Calculated properties

Task: estimate the r2SCAN result for a neutral Au vacancy in AuAlS2 (R-3m) (64-atom cell).
Answer: calculated widest gap near the Fermi level 1.975 eV and calculated gap between filled and empty levels 0.000 eV

Q: What does HSE06 give for AgInTe2 (I-42d)?
A: The calculated widest gap near the Fermi level is 0.943 eV and the calculated gap between filled and empty levels is 0.943 eV.
Measurements on it find a band gap of 0.96 eV (chalcopyrite).